First-principles data

RbMgCrF6 in P312, (11-20) surface, 10.5 Å film by PBEsol+U → largest atomic spin magnetic moment 2.816 Bohr magnetons
magnesium ditelluride in Pnnm, no. 58, Sb dopant on a Te site (Sb_Te), substitution level 1/32 by r2SCAN → lattice parameter along the a axis 5.819 angstrom, length of lattice vector b 7.137 angstrom, c 4.404 angstrom, average distance from the impurity site to the 4 nearest atoms 2.901 angstrom, change in average atomic volume -0.190 %